interstitial N near the interface of SiO2 on Si3N4 (1.1 Å into the amorphous SiO2 from interface 2, bonded to 1 N + 1 Si at charge +1, bonded to 3 Si at charge -3) was studied in r2SCAN (remark: one site in one model; one charge is only metastable; the same calculation in HSE06 missed its lab check), where its E(0/-1) − EV, with EV of amorphous Si₃N₄ equals -0.48 eV.